Simulation summary

As for Si in plane 3 (site 4, with 4 Si as neighbours) at a contact of amorphous Ti0.50Si0.50 on Si, sample 14 was studied in r2SCAN (VASP, relaxed), where its segregation energy from the bulk equals -0.8 eV, its shift of the electron barrier equals -0.0736 eV and its volume added by the dopant equals 4.54 Å³.